Calculated properties

Calculations on Ga₃P₂Bi in I4̄m2, no. 119 with PET-OMAD-S (machine-learned potential) yield a volume of 23 Å³ per atom.

With GW (G0W0 from PBE), we obtain for zinc-blende germanium carbide in F4̄3m, no. 216 (+3% (001) biaxial strain) a calculated band gap of 1.7 eV.